Simulation summary

Task: estimate the r2SCAN+D3(BJ) result for S<sub>P</sub> (site 2 of 3) in Al<sub>7</sub>P<sub>3</sub>AsSb<sub>3</sub> in R3m, No. 160 (1 of 9 replaced) (remark: doubtful: it includes the strain energy of another functional's geometry).
Answer: substitution energy E<sub>sub</sub> 0.34 eV

Task: estimate the LDA result for Pb<sub>Sc</sub> in lutetium scandium aluminum oxide (Lu<sub>2</sub>ScAlO<sub>6</sub>) in R3, No. 146 (1 of 4 replaced) (remark: doubtful: it includes the strain energy of another functional's geometry).
Answer: substitution energy E<sub>sub</sub> 7.78 eV